Simulation summary

We ran DFT-PBEsol on the (010) orthorhombic NiGe surface (5.2 Å slab) and found that its density of states within about 0.4 eV of the Fermi level is 0.542 states/eV per atom.